Q: What does PBEsol on r²SCAN+rVV10 geometries give for an unsupported (001) nanosheet comprising 6 cationic layers of m-Hf₀.₅Zr₀.₅O₂ (P21/c) (Hf and Zr in alternate planes, 2×1 cell, bare, doped with 1 Y for Hf and 1 interstitial H per 53 Å² cell, dopants in the outermost cation layer at the face with the lower vacuum level before doping) (remark: the same calculation in r2SCAN+rVV10 missed its lab check)?
A: The Y segregation energy relative to the slab centre (negative if favourable) is -1.642 eV per Y.